Simulation summary

orthorhombic PbKPS4 (101) (Pnma, No. 62) by r2SCAN+rVV10 → surface energy 0.29 J/m²